Task: estimate the HSE result for the Sn_In-Vac_P complex in zinc-blende InP (charge +1, spin 1/2, about Cs symmetry, nucleus: P with 3 In at 2.57 Å and 1 Sn at 2.61 Å, 4.83 Å from the atom with the most spin) (remark: this charge is never the stable one; the isotropic part lacks core polarization).
Answer: principal ³¹P hyperfine value (smallest in size) 62.2 MHz, principal ³¹P hyperfine value (middle in size) 63.0 MHz and principal ³¹P hyperfine value (largest in size) 88.6 MHz